Within r2SCAN+rVV10, cubic TaN(100)/tetragonal LiOH(001) is found to have a shortest distance across of 1.78 Å and an interface dipole of 2.23 eV.
tetragonal TiAlN$_2$(001) [rock salt (100)]/cubic MgAl$_2$O$_4$(100) was studied in r2SCAN+rVV10, where its shortest distance across equals 1.86 Å.
Within r2SCAN+rVV10, hexagonal YSi$_2$(10-11)/4H SiC(11-20) is found to have a shortest distance across of 1.89 Å and an interface dipole of -0.817 eV.
Within r2SCAN+rVV10, Fm-3m NdSe(100) on F-43m SiGe(110) is found to have a shortest distance across of 2.81 Å and an interface dipole of -2.70 eV.